Ag<sub>2</sub>Cu<sub>2</sub>Al [R3m], (11-20) slab, slab thickness = 8.4 Å
functional: MACE-MPA-0 (machine-learned potential)
surface energy: 0.90 J m⁻²

α-quartz GeO<sub>2</sub> [P3<sub>2</sub>21], (0001) slab, slab thickness = 7.6 Å
functional: DFT-PBEsol
surface energy: 0.81 J m⁻²

LaCu<sub>2</sub>InO<sub>4</sub> [C2/m], (010) slab, slab thickness = 7.3 Å
functional: DFT (LDA)
remark: doubtful: it includes the strain energy of another functional's geometry
surface energy: 0.75 J m⁻²

Ni3S2 [R32], (10-11) surface, 8.1 Å film
functional: DFT-PBE
surface energy: 0.66 J m⁻²

ferroelectric LiNbO<sub>3</sub>, (11-20) slab, slab thickness = 10.3 Å
functional: PET-OMat-S (machine-learned potential)
surface energy: 0.91 J m⁻²

Pt<sub>2</sub>GeSi [P2<sub>1</sub>/m], (010) slab, slab thickness = 3.6 Å
functional: DFT-PBEsol
surface energy: 1.14 J m⁻²

RhB [P6<sub>3</sub>/mmc], (10-10) slab, slab thickness = 8.7 Å
functional: DFT-PBEsol
surface energy: 2.71 J m⁻²

WMo<sub>2</sub>Si<sub>6</sub> [C222], (001) slab, slab thickness = 13.2 Å
functional: PET-OMAD-S (machine-learned potential)
surface energy: 1.83 J m⁻²

Al2B3P5 [Cm], (010) surface, 6.8 Å film
functional: DFT (LDA)
remark: doubtful: it includes the strain energy of another functional's geometry
surface energy: 1.27 J m⁻²

Pb<sub>2</sub>CdS<sub>2</sub>Se [P-3m1], (10-10) slab, slab thickness = 14.2 Å
functional: PW91
remark: doubtful: it includes the strain energy of another functional's geometry
surface energy: 0.33 J m⁻²

α-WP<sub>2</sub>, (100) slab, slab thickness = 7.4 Å
functional: DFT-r2SCAN
remark: doubtful: it includes the strain energy of another functional's geometry
surface energy: 1.66 J m⁻²

Bi<sub>3</sub>SbSeTe<sub>5</sub> [Cm], (010) slab, slab thickness = 6.5 Å
functional: PET-OMAD-S (machine-learned potential)
surface energy: 0.38 J m⁻²